- Bi2Sb2Ga2Te9 (C2/m), freestanding sheet, 2 layers thick: r2SCAN+SOC electron affinity 4.69 eV
- TiIn3 (I4/mmm), (1 0 0) facet, 4.2 Å thick film: HISS work function 4.11 eV